(10-10) face of AlN whose topmost Al atoms each carry one NH₂ and whose topmost N atoms each carry one H, band of the antisymmetric N-C stretch of CH3 bonded to N (mixed with the skeletal bend at Hf bonded to five N; 2 modes per cell) at the reacting site after the step N-H* + Hf(NMe2)4 → N-Hf(NMe2)3* + HNMe2, 0.9 nm² cell / DFT (PBEsol) (remark: the product may have lower forms) / mean harmonic wavenumber weighted by IR intensity 1175 cm-1
gaseous HNO3, name: nitric acid / binary-encounter-Bethe (BEB) theory on Hartree-Fock orbitals with an ωB97M-V threshold (remark: not checked against measurements) / total electron ionization cross section at 200 eV 4.87 Å² / total electron ionization cross section at 500 eV 3.16 Å² / total electron ionization cross section at 1000 eV 1.99 Å²
amorphous 5:1:6 indium-gallium-zinc oxide, Zn atom (bonded to 4 O; 3.96 Å from the defect) at interstitial H (charge -1; as H on metal; nearest metals Ga at 1.6 Å, Ga at 2.4 Å, Zn at 2.4 Å, Zn at 2.9 Å and In at 3.2 Å) / LAK on r2SCAN geometries (remark: such values missed their lab check; a learned potential made the glass; usually not the lowest form at this charge) / ⁶⁷Zn quadrupole coupling constant (C_Q) 13.0 MHz
gas-phase reaction GeMe3(NiPr2) → GeHMe3 + iPrN=CMe2 / PBE0-D3(BJ) (remark: not checked against measurements) / reaction enthalpy at 298 K 71.9 kJ mol⁻¹ / entropy of reaction, ΔS_rxn (T = 298 K, P = 1 bar) 192 J/(mol K)
Cu₂O(100) with 5.6 bridging OH per 100 Å² (model for the native oxide on copper), reaction O-[C3H9Si]* + Ru(EtCp)2 → O-Ru(EtCp)* + [C3H9Si]EtCp (Ru(EtCp)2 = bis(ethylcyclopentadienyl)ruthenium) at a full inhibitor layer of (dimethylamino)trimethylsilane (bound by SiMe3(NMe2) + H* → SiC3H9* + C2H7N; 2.8 per nm²), 1.43 nm² cell, gas at 10 Pa / transition-state theory on HSE06-D3(BJ)//r2SCAN+rVV10 (remark: not checked against measurements; from a constrained structure, not a true saddle; the final products' energy is unknown; with estimated vibrations) / log10(net TOF / s⁻¹) at 150 °C, without competing reactions -65.4 / log10(net TOF / s⁻¹) at 250 °C, without competing reactions -53.0 / log10(net TOF / s⁻¹) at 350 °C, without competing reactions -44.5
NbF₅ + Si₂Cl₆ → Nb(SiCl₃)F₄ + SiCl₃F silylation transition state in the gas phase, singlet path / ωB97X-D3(BJ) / magnitude of the imaginary wavenumber 117 cm-1 / length of the additional Nb-Cl bond between the two reactants 2.58 Å / Mayer bond order for the additional inter-reactant Nb-Cl bond 0.54 / Hirshfeld partial charge summed over the first reactant's atoms 0.09 e
dried a-SiO₂ with strained, exposed Si sites and 1.4 free OH/nm², HfCl4 adsorbed on a full inhibitor layer of aniline (bound by aniline → C6H6N* + H*; 1.4 per nm²), 1.45 nm² cell / transition-state theory on rev-vdW-DF2//r2SCAN+rVV10 (remark: not checked against measurements; one patch of a glass that a learned potential made; the slab has a lower form; with estimated vibrations) / k_B T² d ln k_des/dT for molecular desorption at 250 °C 0.90 eV / decadic logarithm of the molecular desorption rate constant in s⁻¹ at 150 °C 7.3 / decadic logarithm of the molecular desorption rate constant in s⁻¹ at 250 °C 9.3 / decadic logarithm of the molecular desorption rate constant in s⁻¹ at 350 °C 10.7
amorphous gallium-zinc oxide (5:1 Ga:Zn), Ga atom (with a share of the trapped electrons; neighbours O at 1.85, 1.97 and 2.01 Å; nearest metal Ga at 2.58 Å; 1.45 Å from the defect) at an O vacancy (charge 0; the missing O was bonded to 3 Ga; nearest metals Ga at 1.4 Å, Ga at 1.5 Å, Ga at 2.1 Å, Ga at 3.2 Å and Ga at 3.3 Å) / r2SCAN meta-GGA (remark: not checked against measurements; a learned potential made the glass; with the core hole its sign may differ) / initial-state chemical shift of the Ga 1s binding energy from its mean in the defect-free film 0.27 eV / initial-state ΔBE(Ga 1s) vs. the same atom without the defect 0.29 eV
unsupported 4-cation-layer (011) slab cleaved from ferroelectric o-ZrO₂ (Pca21), polar axis c, bare, faces named by its polarization as cut / HSE06 on r2SCAN+rVV10 geometries (remark: not checked against measurements) / ΔE_bulk of the parent phase relative to the m-phase (P21/c) 62.7 meV per cation
amorphous In-Ga oxide (In:Ga = 3:1), O atom (bonded to 3 In and 1 Ga at 1.91 to 2.58 Å), defect-free, quenched sample 2 / r2SCAN meta-GGA (remark: such values missed their lab check; a learned potential made the glass) / NQCC C_Q for ¹⁷O -2.37 MHz / asymmetry parameter η of the electric field gradient tensor 0.72
Pt(MeCp)Me3 adsorbed on TiN(111), with a full layer of NH in the places of the next N, coverage 1.08 per nm², intact / r2SCAN+rVV10 (remark: an idealized termination) / deformation energy of the substrate 0.03 eV / adsorbate strain energy (distortion/interaction analysis) 0.00 eV / E_int between the deformed adsorbate and surface -0.73 eV / dispersion component of the adsorption energy from the nonlocal correlation functional -0.56 eV
Hf site occupied by Al in a stack of amorphous HfO₂ between two W(110) contacts with an extra 6.2 O per nm², 3.1 Å from the electrode's outer plane at interface 1, in the amorphous HfO2, at a site bonded to 7 O, 8.8×10¹³ per cm² / HSE06 hybrid DFT (remark: one site in one model; includes a wider rearrangement of the stack; a hybrid's energy for a metal is a doubtful reference; not checked against measurements) / formation enthalpy at the electrode's Fermi energy, relative to fcc Al and hcp Hf metals 1.30 eV
amorphous 1:1:2 indium-gallium-zinc oxide, O atom (bonded to 1 In and 2 Ga; 2.95 Å from the defect) at interstitial H (charge -1; as a hydroxyl; nearest metals Zn at 2.6 Å, Zn at 2.6 Å, Ga at 2.6 Å, Ga at 2.6 Å and In at 2.9 Å) / r2SCAN meta-GGA (remark: not checked against measurements; a learned potential made the glass; metals trap two of the electrons, and in HSE06 such forms are almost never as stable as charge +1; includes a lasting rearrangement of the glass; without the cell's charged background, about 0.2 eV higher per unit of positive charge; with the core hole its sign may differ) / initial-state chemical shift of the O 1s binding energy from its mean in the defect-free film 0.32 eV / initial-state ΔBE(O 1s) vs. the same atom without the defect -0.45 eV
Al₃Zr (I4/mmm, no. 139), Ni(Al), the 4e Al site, D023 structure / RPBE + defect scattering theory (remark: not checked against measurements) / Tr(Δρ_0)/(3c) (c → 0) 15.3 μΩ cm per at.%
gaseous Ir(C2H5)Cl2 / ωB97M-V//ωB97X-D3(BJ) (remark: a species has a lower, rearranged form) / ground-state multiplicity 3
gas-phase dissociation GaMe2(CH2tBu)⁻ → GaMe(CH2tBu) + CH3⁻ / ωB97M-V//ωB97X-D3(BJ) (remark: not checked against measurements; the ion is at best metastable) / ΔE_diss(0 K) 3.06 eV